Calculated properties

Compound & System & Theory & Remark & Total energy referenced to the bulk rutile structure (space group P42/mnm) [meV per cation] \\
\hline
freestanding rutile-type TiO$_2$ (P42/mnm) nanosheet with (101) faces and a thickness of 10 cation layers & uncovered surfaces & r2SCAN on r2SCAN+rVV10 geometries & not checked against measurements; these methods wrongly put other TiO2 phases below rutile & 194.8 \\